amorphous GaZnO_x (Ga/Zn = 1/5), O atom (bonded to 1 Ga and 2 Zn; to 1 Ga and 3 Zn without the defect; 3.91 Å from the defect) at an O vacancy (charge +2; the missing O was bonded to 4 Zn; nearest metals Zn at 2.3 Å, Zn at 2.7 Å, Zn at 2.8 Å, Zn at 3.4 Å and Zn at 3.7 Å) by HSE06 on r2SCAN geometries (remark: such values missed their lab check; a learned potential made the glass) → C_Q(¹⁷O) -4.22 MHz
interstitial oxygen in the asymmetric Σ75 52.2° grain boundary (3 -4 0)/(2 -11 10) of body-centred cubic tungsten, site ranked 3 of 117 from the most stable by a learned potential, 0.66 solute atoms per nm² by RPBE (remark: not checked against measurements) → E_seg relative to the most stable site in bulk W (negative if bound) -3.10 eV
clean Ru(0001) surface, CF3COOH adsorbed, 1.01 nm² cell, gas at 10 Pa by transition-state theory on optB88-vdW//r2SCAN+rVV10 (remark: not checked against measurements) → log10 θ_mol,eq (fractional, non-reactive) at 250 °C -3.6
N on O's site in amorphous In-Ga oxide (In:Ga = 1:5), at an O site originally bonded to Ga at 1.87 Å, Ga at 1.89 Å, In at 2.13 Å by HSE06 (relaxed in HSE06) (remark: a learned potential made the glass; not checked against measurements, and a related check on crystals missed; one site in one model) → reaction energy ΔE for V_O (charge 0) + ½N2 → filled site (charge -1) with EF at the conduction band minimum (negative if favourable) -0.80 eV
5-ML WSe2 with AbA/BaB/AcA/CbC/BcB interlayer registry, sites lettered from the bottom, anions in capitals by rev-vdW-DF2 (remark: not checked against measurements) → interlayer distance between the facing atomic planes of layers 1 and 2 from the bottom 3.178 Å, interlayer distance between the facing atomic planes of layers 2 and 3 from the bottom 3.187 Å, interlayer distance between the facing atomic planes of layers 3 and 4 from the bottom 3.185 Å, interlayer distance between the facing atomic planes of layers 4 and 5 from the bottom 3.177 Å
AlN(0001) with NH3 adsorbed on a quarter of the first-layer Al atoms and NH2 on all the others, C atom (in CHO2, which has no bond to the surface; bonded to H and 2 O) of reacted HCOOH (split into CHO2 (with no bond to the surface) and H (on N)), coverage 1.00 per nm² by r2SCAN+rVV10 (remark: the slab has an unscreened polarization field; other products may be lower) → interatomic distance between bonded C and H atoms 1.11 Å, length of the shortest carbon–oxygen bond 1.24 Å, max. C-O bond distance 1.27 Å, height z (z = 0 at the top heavy atom of the adsorbate-free surface) 2.8 Å
extra La atom in OSG (SiCOH) in which one quarter of the bridges are CH2, Fermi level at mid-gap by HSE06 on r2SCAN geometries (remark: not checked against measurements; the glass is a bond-switching model) → equilibrium charge state 1 e
hydroxylated α-cristobalite SiO2(101) (single silanols, 4.9 OH/nm²), C atom (in C7H20HfN3; bonded to 3 H and N; one of 3 alike) of the adsorbed product of the step O-Hf(NEtMe)3* + MeNH2 → O-Hf(NHMe)(NEtMe)2* + HNEtMe (earlier: Hf(NEtMe)4 binds at O-H and loses NEtMe as HNEtMe), coverage 0.61 per nm² by r2SCAN+rVV10 (remark: the product may have lower forms) → length of the shortest carbon–hydrogen bond 1.09 Å, max. C-H bond distance 1.10 Å, interatomic distance between bonded C and N atoms 1.47 Å, height z (z = 0 at the top heavy atom of the adsorbate-free surface) 1.3 Å
InGaZnO4 in a low-density amorphous state at 4.75 g/cm³, O atom (bonded to 2 In and 1 Ga; 3.34 Å from the defect) at interstitial H (charge -1; as a hydroxyl; nearest metals Ga at 2.4 Å, Zn at 2.6 Å, In at 2.6 Å, Ga at 3.0 Å and Ga at 3.1 Å) by r²SCAN (remark: not checked against measurements; a learned potential made the glass; metals trap two of the electrons, and in HSE06 such forms are almost never as stable as charge +1; includes a lasting rearrangement of the glass; without the cell's charged background, about 0.2 eV higher per unit of positive charge; with the core hole its sign may differ) → ΔEB(O 1s, initial state) with respect to the pristine-film O average -0.32 eV, initial-state contribution to the O 1s binding energy shift, referenced to the same atom with no defect present 0.00 eV
c-BAs, interstitial Cr atom, neutral by r²SCAN → isotropic on-site force constant of Cr 19.2 eV/Å²
amorphous Ta2O5 surface bearing 4.7 OH groups per nm², reaction MoCl5 → MoCl4* + Cl* at a full inhibitor layer of (dimethylamino)trimethylsilane (bound by SiMe3(NMe2) + H* → SiC3H9* + C2H7N; 3.9 per nm²), 1.27 nm² cell, gas at 10 Pa by transition-state theory on HSE06-D3(BJ)//r2SCAN+rVV10 (remark: not checked against measurements; from a constrained structure, not a true saddle; includes a rearrangement of the surface; one patch of a glass that a learned potential made; the slab has a lower form; with estimated vibrations) → log10(k/s⁻¹) from the adsorbed state at 400 °C -13.0
amorphous indium zinc oxide (1:3 In:Zn) with one O replaced by Cl, mean over sites by HISS (remark: a learned potential made the glass; not checked against measurements) → reaction energy ΔE for V_O (charge 0) + ½Cl2 → filled site (charge +1) with EF at the conduction band minimum (negative if favourable) -2.04 eV, reaction energy ΔE for V_O (charge +2) + ½Cl2 → filled site (charge +1) with EF at the conduction band minimum (negative if favourable) -2.03 eV